Computed values

| Compound | Case | Method | Remark | Result |
|---|---|---|---|---|
| CoCp(CO)2 adsorbed on bare β-Ga2O3(010) | adsorbed as the whole molecule, 0.73 per square nanometre | r²SCAN+rVV10 | not checked against measurements; the surface is metastable, as it has a lower form; a bond of the surface opens | adsorption energy (negative if bound) -2.69 eV |
| Mo(C6H6)2 adsorbed on the Mo(321) surface precovered with 6.6 × 10^14 CO/cm² | cell cross-section 1.67 nm^2 | RPBE//rev-vdW-DF2 | the same calculation in rev-vdW-DF2 missed its lab check on clean surfaces; a bond is so stretched that an adsorbate may be little more than its pieces | adsorption energy (negative if bound) 0.20 eV |
| CH3O-precovered (7.9 nm⁻²), Si-terminated TaSi2(10-12) with adsorbed Si2H6 | cell cross-section 1.53 nm^2 | r²SCAN+rVV10//rev-vdW-DF2 | the same calculation in rev-vdW-DF2 missed its lab check on clean surfaces; the surface itself rearranges; the layer rearranges into a lower form than its reference; an adsorbed state may be short-lived; it may split as it lands; the layer has a lower arrangement that the search missed; the search may have missed a lower arrangement of the layer; may include a further rebuilding of the surface | adsorption energy (negative if bound) -0.30 eV |
| SiH3CH3 on the Si-terminated (110) surface of Mo5Si3 | - | RPBE//rev-vdW-DF2 | the same calculation in rev-vdW-DF2 missed its lab check; some starts fell apart, so it may be short-lived | adsorption energy (negative if bound) -0.49 eV; formation energy (against CH4(g), SiH4(g) and H2(g)) -0.17 eV |
| Al(acac)I2 adsorbed on Al/Cu-terminated η2-CuAl(001) (axes b < c < a) | acac: acetylacetonate | rev-vdW-DF2 | this method missed its lab check; some starts fell apart, so it may be short-lived | adsorption energy (negative if bound) -2.37 eV; formation energy (against Al(s), CH4(g), H2O(g), HI(g) and H2(g)) -0.96 eV |
| CH3Cl/Rh(100) | - | RPBE//rev-vdW-DF2 | the same calculation in rev-vdW-DF2 missed its lab check | adsorption energy (negative if bound) -0.01 eV; formation energy (against CH4(g), HCl(g) and H2(g)) 0.93 eV |
| RuCp2 adsorbed on fluorinated MgO(111), with 13.1 bridging F per nm² | coverage 1.09 per nm², intact | r²SCAN+rVV10 | not checked against measurements | adsorption energy (negative if bound) -0.39 eV |
| SiF4 adsorbed on α-cristobalite SiO2(101) with 4.9 F per nm² | coverage 0.61 per nm², intact | HSE06-D3//r²SCAN+rVV10 | not checked against measurements | adsorption energy (negative if bound) -0.27 eV |